First-principles data

1. Na$_{4}$Ge$_{2}$Se$_{5}$ (P$\bar{1}$, #2), (1 2 3) facet, outermost layer 0.5 Se (out of Na$_{4}$Se$_{5}$), subsurface Ge, Na$_{4}$Se$_{4.5}$ (out of Na$_{4}$Se$_{5}$) and Ge, from the bulk band edges: hybrid DFT (HSE06) ionisation energy 6.2 eV
2. BiInO$_{3}$ (C2/c, #15), (1 1 1) facet, outermost layer half a layer of O, subsurface Bi, from the bulk band edges: hybrid DFT (HSE06) EA 2.3 eV
3. inverse spinel NiGa$_{2}$O$_{4}$ (Imma, #74), (1 1 0) facet, outermost layer half a layer of Ga, subsurface NiGaO$_{4}$, from the bulk band edges: hybrid DFT (HSE06) ionisation energy 6.7 eV
4. β-SiC, calcium-on-silicon substitution (Ca$_{\mathrm{Si}}$): DD-RSH-CAM (2+/+) double donor level above the valence band 0.36 eV, (2+/+) double donor level below the conduction band 2.10 eV, (+/0) donor level above the valence band 0.99 eV, (+/0) donor level below the conduction band 1.47 eV, (0/-) acceptor level above the valence band 1.49 eV, (0/-) acceptor level below the conduction band 0.96 eV
5. Bi3SbS6 (P21/m), (10-2) surface, ending in S over SbS, from the bulk band edges: hybrid DFT (HSE06) ionisation energy 6.0 eV
6. monazite-type SrSeO$_{4}$, lithium-on-strontium substitution (Li$_{\mathrm{Sr}}$): r2SCAN with HSE06 band edges emission FWHM at room temperature for electron capture in charge state 0 0.77 eV
7. TiO$_{2}$(B) (C2/m, #12), gallium-on-titanium substitution (Ga$_{\mathrm{Ti}}$), crystallographic site 4i, (x, y, z) = (0.19, 0, 0.78): r2SCAN with HSE06 band edges (remark: further charges may be stable) emission FWHM at room temperature for electron capture in charge state 0 0.73 eV
8. Gd(OH)2I (P21/m): r2SCAN+rVV10 energy above the ground-state hull 0.0 meV per atom, cohesive energy E$_{c}$ 4.73 eV per atom, calculated density 6.14 g cm⁻³, spin-orbit-corrected formation energy per atom -2.041 eV per atom
9. Cu$_{2}$SiSe$_{3}$ (Cc, #9), antisite selenium on the silicon sublattice (Se$_{\mathrm{Si}}$): hybrid DFT (HSE06) (remark: further charges may be stable) (0/-) acceptor level above the valence band 0.54 eV, (0/-) acceptor level below the conduction band 0.86 eV, (-/2-) double acceptor level above the valence band 1.20 eV, (-/2-) double acceptor level below the conduction band 0.19 eV
10. BiMgVO5 (P21/c), (10-2) surface, ending in O over BiO, O, V, Mg and O, from the bulk band edges: DFT (r2SCAN) EA 3.9 eV
11. Sn$_{2}$O(CN$_{2}$) (Pccn, #56), tin vacancy (V$_{\mathrm{Sn}}$), in equilibrium with the host's decomposition products: r2SCAN with HSE06 band edges formation energy with the Fermi level at midgap 0.64 eV
12. Ba$_{4}$Nb$_{2}$TeO$_{12}$ (R3m, #160): r2SCAN with HSE06 band edges (remark: Its two limits cross in one growth, so at every Fermi level some native defect's formation energy is below zero, and by these energies the crystal would disorder or decompose in that growth) E$_{C}$ − E$_{F}$ at the n-type dopability limit 2.18 eV